First-principles data

- AgYBaSe2S [Cmcm], holes: HSE06 + spin-orbit coupling Seebeck coefficient S at T = 300 K and doping concentration 1e+18 cm⁻³ 438 μV/K, Seebeck coefficient S at T = 300 K and doping concentration 1e+19 cm⁻³ 251 μV/K, Seebeck coefficient S at T = 300 K and doping concentration 1e+20 cm⁻³ 118 μV/K, Seebeck coefficient S at T = 300 K and doping concentration 1e+21 cm⁻³ 40 μV/K
- CdB2H8 [P4_2nm], holes: HSE06 + spin-orbit coupling Seebeck coefficient S at T = 300 K and doping concentration 1e+18 cm⁻³ 646 μV/K, Seebeck coefficient S at T = 300 K and doping concentration 1e+19 cm⁻³ 449 μV/K, Seebeck coefficient S at T = 300 K and doping concentration 1e+20 cm⁻³ 262 μV/K, Seebeck coefficient S at T = 300 K and doping concentration 1e+21 cm⁻³ 131 μV/K
- Zn3MgF8 [Cm], holes: HSE06 + spin-orbit coupling Seebeck coefficient S at T = 300 K and doping concentration 1e+18 cm⁻³ 700 μV/K, Seebeck coefficient S at T = 300 K and doping concentration 1e+19 cm⁻³ 501 μV/K, Seebeck coefficient S at T = 300 K and doping concentration 1e+20 cm⁻³ 303 μV/K, Seebeck coefficient S at T = 300 K and doping concentration 1e+21 cm⁻³ 109 μV/K
- SnZnP2 [P-4m2], n-type conduction: r²SCAN + spin-orbit coupling (remark: The undoped crystal's own electrons and holes change the coefficient by 10 μV/K or more up to 10¹⁸ per cm³ at 900 K, and the second set's often at heavier doping and lower temperature too. Those values hang on the gap, and on giving electrons and holes the same relaxation time. r2SCAN usually makes a gap too narrow. HSE06 gives these bands a gap of 1.27 eV) Seebeck coefficient S at T = 300 K and doping concentration 1e+18 cm⁻³ -349 μV/K, Seebeck coefficient S at T = 300 K and doping concentration 1e+19 cm⁻³ -169 μV/K, Seebeck coefficient S at T = 300 K and doping concentration 1e+20 cm⁻³ -55 μV/K
- chalcopyrite BeGeN2, n-type conduction: HSE06 + spin-orbit coupling Seebeck coefficient S at T = 300 K and doping concentration 1e+18 cm⁻³ -445 μV/K, Seebeck coefficient S at T = 300 K and doping concentration 1e+19 cm⁻³ -253 μV/K, Seebeck coefficient S at T = 300 K and doping concentration 1e+20 cm⁻³ -100 μV/K, Seebeck coefficient S at T = 300 K and doping concentration 1e+21 cm⁻³ -26 μV/K
- Fe2P-type Pd2Ge, n-type conduction: r²SCAN + spin-orbit coupling (remark: The undoped crystal's own electrons and holes change the coefficient by 10 μV/K or more up to 10²¹ per cm³ at 300 K, up to 10²¹ at 600 K and up to 10²¹ at 900 K, and the second set's often at heavier doping and lower temperature too. Those values, of which some even have their sign reversed, hang on the overlap, and on giving electrons and holes the same relaxation time. HSE06 gives these bands no gap) Seebeck coefficient S at T = 300 K and doping concentration 1e+18 cm⁻³ 3 μV/K, Seebeck coefficient S at T = 300 K and doping concentration 1e+19 cm⁻³ 3 μV/K, Seebeck coefficient S at T = 300 K and doping concentration 1e+20 cm⁻³ 3 μV/K, Seebeck coefficient S at T = 300 K and doping concentration 1e+21 cm⁻³ 3 μV/K
- Sn3O4 [P42/mbc], holes: r²SCAN + spin-orbit coupling Seebeck coefficient S at T = 300 K and doping concentration 1e+18 cm⁻³ 633 μV/K, Seebeck coefficient S at T = 300 K and doping concentration 1e+19 cm⁻³ 436 μV/K, Seebeck coefficient S at T = 300 K and doping concentration 1e+20 cm⁻³ 245 μV/K, Seebeck coefficient S at T = 300 K and doping concentration 1e+21 cm⁻³ 89 μV/K
- spinel Zr3N4, n-type conduction: r²SCAN + spin-orbit coupling (remark: The undoped crystal's own electrons and holes change the coefficient by 10 μV/K or more up to 10¹⁸ per cm³ at 900 K, and the second set's often at heavier doping and lower temperature too. Those values hang on the gap, and on giving electrons and holes the same relaxation time. r2SCAN usually makes a gap too narrow. HSE06 gives these bands a gap of 1.59 eV) Seebeck coefficient S at T = 300 K and doping concentration 1e+18 cm⁻³ -425 μV/K, Seebeck coefficient S at T = 300 K and doping concentration 1e+19 cm⁻³ -232 μV/K, Seebeck coefficient S at T = 300 K and doping concentration 1e+20 cm⁻³ -82 μV/K, Seebeck coefficient S at T = 300 K and doping concentration 1e+21 cm⁻³ -23 μV/K